Calculated properties

Compound & Symmetry & Theory & Theoretical band-gap energy [eV] \\
\hline
cubic lead zirconium oxide & Pm-3m, no. 221 & HSE06@PBE & 3.50 \\
WCd$_2$ZnN$_4$ & Pc, no. 7 & PBE0@PBE & 3.22 \\